Computed values

| Crystal | Space group | Theory | Result |
|---|---|---|---|
| Ga2AgCuS2Se2 | P1, #1 | MACE-MPA-0 (machine-learned potential) | GH 21.70 GPa; Hill Young's modulus EH 57.85 GPa; Poisson's ratio from the Hill-averaged bulk and shear moduli 0.333; longitudinal sound velocity vl (polycrystalline) 4.185 km/s; vt (polycrystal) 2.096 km/s; θD from the mean sound velocity 248.3 K |
| Ga3PAs2 | Imm2, #44 | DFT (PBEsol) | GH 46.45 GPa; Hill Young's modulus EH 115.3 GPa; Poisson's ratio from the Hill-averaged bulk and shear moduli 0.241; estimated Vickers hardness (empirical correlation) 7.014 GPa; longitudinal sound velocity vl (polycrystalline) 5.242 km/s |
| Al2TaTi5C4 | P3m1, #156 | SevenNet-l3i5 (machine-learned potential) | GH 88.75 GPa; Hill Young's modulus EH 226.6 GPa; single-crystal elastic constant C11 312.8 GPa; single-crystal elastic constant C12 116.4 GPa; single-crystal elastic constant C13 97.03 GPa; single-crystal elastic constant C33 277.8 GPa |
| Cs3InCl6 | R-3 | BLYP | GH 3.61 GPa; Hill Young's modulus EH 9.72 GPa; single-crystal elastic constant C11 18.39 GPa; single-crystal elastic constant C12 9.04 GPa; single-crystal elastic constant C13 6.32 GPa; single-crystal elastic constant C33 15.62 GPa |
| Al2InGaPSb3 | Amm2 | MACE-MPA-0 (machine-learned potential) | GH 22.40 GPa; Hill Young's modulus EH 58.39 GPa; largest normal-mode wavenumber at the simulation cell's Brillouin-zone center 359.3 cm^-1; ΔH_mix relative to In3GaPSb3 (Amm2) and Al3GaPSb3 (Amm2) 18.51 meV per atom; Poisson's ratio from the Hill-averaged bulk and shear moduli 0.303; estimated Vickers hardness (empirical correlation) 3.382 GPa |
| ordered Mo0.5W1.5Ta | P4/mmm, #123 | PET-MAD-S 1.6 (machine-learned potential) | GH 78.52 GPa; Hill Young's modulus EH 207.8 GPa; single-crystal elastic constant C11 298.5 GPa; single-crystal elastic constant C12 147.8 GPa; single-crystal elastic constant C13 145.1 GPa; single-crystal elastic constant C33 288.0 GPa |
| CdBaSe2 | P63/mmc, #194 | MACE-MPA-0 (machine-learned potential) | GH 9.67 GPa; Hill Young's modulus EH 27.01 GPa; single-crystal elastic constant C11 55.73 GPa; single-crystal elastic constant C12 46.65 GPa; single-crystal elastic constant C13 28.84 GPa; single-crystal elastic constant C33 73.34 GPa |
| MgCaSrPAs | Cmc21, #36 | DFT (PBEsol) | GH 30.16 GPa; Hill Young's modulus EH 74.29 GPa; Poisson's ratio from the Hill-averaged bulk and shear moduli 0.232; longitudinal sound velocity vl (polycrystalline) 5.045 km/s; vt (polycrystal) 2.981 km/s |